Computed values

At the AM05 level, Zn substituting for Ga in Ca2GaAl2 (space group C2/m) (1 in 6) (remark: doubtful: it includes the strain energy of another functional's geometry) shows a ΔE_sub of 0.6 eV.